Calculations on a neutral native W interstitial (W_i) in trigonal ordered WSe0.5Te1.5 (space group P3m1) (24-atom cell, from the pure elements) with rev-vdW-DF2 yield a formation enthalpy of 4.05 eV.